At the r2SCAN+rVV10, an upper bound level, MgZn7O8 in #156 shows a depth of the polar well of 42.8 meV per atom and a barrier to reversing the polarisation of 44.1 meV per atom.

At the r2SCAN, an upper bound level, CdBeS2 in #122 shows a depth of the polar well of 0.0 meV per atom and a barrier to reversing the polarisation of 0.0 meV per atom.

At the r2SCAN, an upper bound level, Mg4CdSe5 in #156 shows a depth of the polar well of 64.6 meV per atom and a barrier to reversing the polarisation of 64.6 meV per atom.

At the r2SCAN+rVV10, an upper bound level, wurtzite ZnTe in #186 shows a depth of the polar well of 222.0 meV per atom.

According to r2SCAN+rVV10, an upper bound, BiTeO4 in #9 has a depth of the polar well of 240.8 meV per atom.